crystal	space group	method	remark	ΔE_mix vs. P-4m2 Ti2FeIr2PdZn2 and P-4m2 Ti2FeIr2PdGa2 [meV/atom]
Ti4Fe2Ir4Pd2ZnGa3	Fmm2	hybrid DFT (HSE06)	doubtful: it includes the strain energy of another functional's geometry	-73.08